{"compound": "La₆CN₂ (110)", "space_group": "P1̄", "system": "film thickness 9.2 Å", "method": "LDA", "electronic DOS in a window of about ±0.2 eV centered on the Fermi energy [states/eV per atom]": 0.926}